With r2SCAN molecular dynamics, we obtain for one impact of a neutral 4 eV Xe atom on bare Pt(111) slab (incident at 45° from the normal, on a line that passes 0.97 Å from Pt at the top and 1.34 Å from Pt at the top, slab at 0 K) (remark: not checked against measurements; one trajectory, not a mean) a number of target bonds broken and not re-formed of 0.00.

With transition-state theory on RPBE, we obtain for a single Co adatom at an A step (with a square microfacet) of Co(0001) (remark: the same calculation in r2SCAN+rVV10 missed its lab check on barriers) a per-path rate constant for interlayer hopping down the step at 25 °C of 19 s⁻¹, a per-path rate constant for interlayer hopping down the step at 100 °C of 3400 s⁻¹, a per-path rate constant for interlayer hopping down the step at 250 °C of 1.3e+06 s⁻¹ and a per-path rate constant for interlayer hopping down the step at 400 °C of 3.4e+07 s⁻¹.

With binary-encounter-Bethe (BEB) theory on Hartree-Fock orbitals with an ωB97M-V threshold, we obtain for gaseous TiBr2 (name: titanium dibromide) (remark: not checked against measurements; Hartree-Fock's electronic state may differ from DFT's) a Maxwell-averaged electron ionisation rate coefficient ⟨σv⟩ at Te = 2 eV of 4.2e-16 m³/s, a Maxwell-averaged electron ionisation rate coefficient ⟨σv⟩ at Te = 3 eV of 3.4e-15 m³/s, a Maxwell-averaged electron ionisation rate coefficient ⟨σv⟩ at Te = 5 eV of 2.1e-14 m³/s and a Maxwell-averaged electron ionisation rate coefficient ⟨σv⟩ at Te = 10 eV of 9.6e-14 m³/s.

With hybrid DFT (HSE06), we obtain for Si-doped tetragonal HfO2 (P42/nmc) with 12.5% of the cation sites substituted (stress-free, one quasi-random Hf28Si4O64 cell) (remark: not checked against measurements; the tetragonal cell is distorted, and is tetragonal only on average) a short lattice constant of the pseudocubic cell of 5.011 Å, an intermediate pseudocubic lattice parameter of 5.047 Å and a max(apc, bpc, cpc) of 5.251 Å.

Calculations on the reaction BuPO3H2 → O2P(OH)Bu* + H* (by O-H scission, opening one of the surface's Si-Si bonds; BuPO3H2 = butylphosphonic acid) on dimerized Si(100)-(2×1) surface saturated with one H atom per dimer atom (1.18 nm² cell, gas at 10 Pa) with transition-state theory on rev-vdW-DF2//r2SCAN+rVV10 (remark: this method missed its lab check on sticking probabilities; a lower path may exist; the product can fall back, so it assumes a further step that takes 1 s; with estimated vibrations) yield a base-10 logarithm of the per-site net rate in s⁻¹ at 150 °C, assuming no competing reactions of -7.9, a base-10 logarithm of the per-site net rate in s⁻¹ at 250 °C, assuming no competing reactions of -7.0, a base-10 logarithm of the per-site net rate in s⁻¹ at 350 °C, assuming no competing reactions of -7.2 and a base-10 logarithm of the per-site net rate in s⁻¹ at 450 °C, assuming no competing reactions of -8.3.

With HSE06 on r2SCAN geometries, we obtain for Si3Ge (P-4m2) with a substitutional Bi concentration of 7.5×10²⁰/cm³ (2.08% of Si lattice sites) (ordered alloy, periodic array of neutral dopants, site beside 2 Si and 2 Ge, at the undoped r2SCAN lattice, site symmetry mm2, no spin-orbit coupling) (remark: this method missed its lab check; another form is close in energy, and other methods may prefer it) a computed Δ(EC − EV) of the pristine host with the same density n of jellium-compensated electrons of -0.038 eV.

With harmonic transition-state theory on optB88-vdW//rev-vdW-DF2, we obtain for the surface reaction CH3CO_ads → CH2CO_ads + H_ads on single-crystal W(110) (remark: the same calculation in rev-vdW-DF2 missed its lab check on barriers) a log10 k_fwd (s⁻¹) at 200 °C of 8.6, a log10 k_fwd (s⁻¹) at 300 °C of 9.3, a log10 k_fwd (s⁻¹) at 400 °C of 9.7 and a log10 of the reverse rate constant in s⁻¹ at 300 °C, per site at unit coverages of 7.2.

With r2SCAN ΔSCF, we obtain for an O atom (neighbours Zn at 1.94 Å (which has 4 O), In at 2.04 Å (5 O), In at 2.05 Å (5 O); 3.08 Å from the defect) at an O vacancy (charge 0; the missing O was bonded to 2 In and 1 Zn; nearest metals Zn at 1.7 Å, In at 1.9 Å, In at 2.1 Å, In at 3.3 Å and Zn at 3.5 Å) in amorphous mixed oxide of indium, gallium and zinc in the atomic proportions 2:1:3 (remark: not checked against measurements; a learned potential made the glass; it may ionize in a larger cell) an O 1s core-level shift (CLS) from the mean O binding energy in the pristine film of -1.06 eV.

Calculations on the reaction Al(C2H5)2* → Al(C2H5)* + C2H5* on Al/Ni-terminated NiAl(110) with harmonic transition-state theory on rev-vdW-DF2 (remark: this method missed its lab check on barriers; the saddle has no imaginary mode on a rigid slab) yield a log10 k_fwd (s⁻¹) at 200 °C of 7.0, a log10 k_fwd (s⁻¹) at 300 °C of 7.8, a log10 k_fwd (s⁻¹) at 400 °C of 8.3 and a log10 of the reverse rate constant in s⁻¹ at 300 °C, per site at unit coverages of 10.8.

Calculations on the gas-phase reaction Sn(NEtMe)4 + HF → SnF(NEtMe)3 + HNEtMe with PBE0-D3(BJ) (remark: not checked against measurements; the reactants first form a complex; the barrier from the reactants' complex may be much higher) yield a one-step activation enthalpy at 298 K relative to the separated reactants of -59.2 kJ mol⁻¹ and a ΔS^‡ of the elementary step at 298 K and 1 bar, vs. separated reactants of -168 J/(mol K).

With PBE0-D3(BJ)/SMD//B3LYP-D4, we obtain for water attack with Si–N bond rupture, facilitated by H3PO4 in aqueous solution, on Si(OH)-NH at a corner of the Si4(NH)6 cage (a silicon nitride cluster with H on all other corners) (3 further explicit waters, etchant at 1 mol/L, a second alternative to the lowest path found, associative path) (remark: this method missed its lab check; the vibrations don't confirm a saddle; ωB97M-V's Si-N barriers are far below those from measured etch rates) a largest free energy barrier at 25 °C measured from the reactants or any preceding minimum of 61.0 kJ mol⁻¹.

Calculations on the reaction IrCl3* + SiCl3* → IrCl2* + SiCl4* on Si-terminated IrSi(011) (axes b < a < c) with harmonic transition-state theory on r2SCAN+rVV10//rev-vdW-DF2 (remark: the same calculation in rev-vdW-DF2 missed its lab check on barriers; the barrier may be far too high, as the path may not begin at the reactant's lowest pose; the path may not begin at the reactant's pose; further bonds break past the saddle) yield a log10 of the reverse rate constant in s⁻¹ at 300 °C, per site at unit coverages of 4.1.

Calculations on the Cu(111) (A1)/Ru(0001) (A3) heterojunction (the lowest in energy of 3 small samples, listed from the bottom up, matched at 13:12 surface cells, strained by up to 1.4%, each crystal's close-packed rows turned from the last one's by 16°, with about 50% of the atoms exchanged at random between the two interfacial planes) with DFT (r2SCAN) (remark: the mixing is imposed, and needn't be stable) yield a shortest Cu–Ru bond length at the Cu(bottom)/Ru(top) interface of 2.47 Å.

Calculations on a (210)-cut slab of B1-MgO (Fm-3m) with 9 cationic layers and vacuum on both sides (bare) with one-shot HSE06 on r2SCAN+rVV10 orbitals and geometries (remark: this method missed its lab check; the k-mesh can miss a band edge) yield a depth of the bulk valence band maximum below the average of the two surface vacuum levels of 6.42 eV.

With LC-ωPBE-D3(BJ)/SMD//B3LYP-D4, we obtain for the aqueous cleavage of the Si-Si bond of SiH2-SiH2 in the ring SiH2(SiH2)3 (a cluster model of amorphous silicon) by HF (3 further explicit waters, etchant at 1 mol/L, an alternative to the lowest path found, associative path) (remark: this method missed its lab check) a largest free energy barrier at 25 °C measured from the reactants or any preceding minimum of 97.2 kJ mol⁻¹.

With rev-vdW-DF2//r2SCAN+rVV10, we obtain for OH adsorbed on fluorinated rutile TiO2(110), with 5.2 terminal F and 5.2 bridging F per nm² (coverage 0.87 per nm², intact) (remark: not checked against measurements; a self-trapped state could be lower; the gap nearly closes, so it's sensitive to the cell and method; depends on the slab's thickness; the surface is metastable, as it has a lower form; a bond of the surface opens) an E_ads (negative for stable adsorption) of -1.74 eV.

Calculations on the gas-phase dissociative ionization e⁻ + SiMe3(NHSiMe3) → SiMe3 + NHSiMe3⁺ (rearranged) + 2 e⁻ with CCSD(T)//ωB97X-D3(BJ) (remark: not checked against measurements) yield a thermochemical onset at 0 K of 10.69 eV.

With RPBE, we obtain for N at the coincidence interface of Cu(111) with β-Si3N4(0001) (one solute atom per 0.50 nm², matched at 9:1 surface cells, rotated by 0°, Si3N4 strained by -0.3% and -0.3%) (remark: the same calculation in r2SCAN missed its lab check; an idealized interface, with no sites tried inside the Si3N4; the conductor would break within itself first; the fracture surfaces are metastable) a Rice-Wang strengthening energy per solute atom (positive = strengthening, negative = embrittling), solute remaining on the Cu surface of 0.49 eV.

Calculations on polar orthorhombic ZrO2 (space group 29) with a cation-site Ti fraction of 6.25% (clamped to the polar phase's (001) plane at +1% biaxial strain, in its own lowest orientation, one quasi-random Zr30Ti2O64 cell) with r2SCAN+rVV10 (remark: not checked against measurements) yield a short lattice constant of the pseudocubic cell of 5.020 Å, an intermediate pseudocubic lattice parameter of 5.091 Å and a max(apc, bpc, cpc) of 5.317 Å.

With HISS, we obtain for an O vacancy in amorphous In-Ga-Zn oxide (In:Ga:Zn = 1:1:2) (remark: a learned potential made the glass; not checked against measurements) a standard deviation across sites of the minimum activation energy for a single vacancy jump, in the +2 charge state of 0.30 eV.

Calculations on H at the Σ7 (321)[-111] symmetric tilt grain boundary in fcc Ir (most stable site, one solute atom per 0.83 nm²) with DFT (r2SCAN) yield a minimum H-Ir distance from the solute of 1.72 Å, a Bader charge of the hydrogen solute of -0.04 e and a Voronoi cell volume of the H solute of 10.2 Å^3.

Calculations on Pd substituting for Si (Pd_Si) in beta-Si3N4 (in its lowest form at each charge) with DD-r2SCAN (remark: the spin is unsure; not checked against measurements) yield a relaxation volume in charge state 0 of 7.6 Å^3.

With r2SCAN+rVV10, we obtain for an isolated slab with 6 metal-atom layers built from bulk P42/nmc HfO2 in the (101) orientation (indexed on a 3.6 × 3.6 × 5.2 Å cell, bare, doped with 2 Sc for Hf and 1 O vacancy per 45 Å² cell, dopants in the second cation layer) (remark: this method missed its lab check; the doped film is only metastable; includes the doped film's leaving its phase with the dopants in the middle) a segregation energy from the film's middle (negative if favorable) of 0.08 eV per Sc.

Calculations on gaseous SiMe2(vinyl)⁻ (singlet, anion of: dimethyl(vinyl)silicon) with ωB97X-D3(BJ) yield a shortest centre–ligand Si–C bond distance of 1.915 Å, a longest center-to-ligand Si–C distance of 1.941 Å, a narrowest C–Si–C angle of 97 ° and a maximum C-Si-C angle of 100 °.